Simulation summary

Compound, Case, Functional, Remark, Average interatomic distance in the bonds that stretch [Å]
AlN(10-10) with all Al on-top sites singly occupied by NH2 and all N on-top sites by H, "band of the antisymmetric N-H stretch of NH2 bonded to Al and Hf (one mode per cell) at the reacting site after the step N-H* + HfCl4 → N-HfCl3* + HCl, supercell cross-section 0.9 nm²", rev-vdW-DF2, the product may have lower forms, 1.030
"hydroxylated bixbyite In2O3(111), with 3.4 bridging OH per nm²", "band of the In-O stretch of OH bonded to Hf and In (mixed with the skeletal bend at Hf bonded to three Cl and two O; skeletal bend at OH bonded to three In; one mode per cell) at the reacting site after the step O-H* + HfCl4 → O-HfCl3* + HCl, 1.8 nm² cell", rev-vdW-DF2, the product may have lower forms, 2.197
otherwise H-covered Si(001)-2×1, "band of the antisymmetric Ge-H stretch of GeH3 bonded to Ge (4 modes per cell) at the reacting site after the step Ge2H6(g) → GeH3* + GeH3* (at neighbouring atoms of two dimers in one row (bare Ge and bare Ge)), 2.4 nm² cell", DFT (PBEsol), the product may have lower forms, 1.537
hydroxylated m-HfO2(001) with 7.6 bridging OH/nm², "band of the symmetric C-H stretch of CH3 bonded to Si (3 modes per cell) at the reacting site after the step O-H* + SiMe3(NMe2) → O-SiMe3* + HNMe2, supercell cross-section 1.1 nm²", DFT (PBEsol), the product may have lower forms, 1.104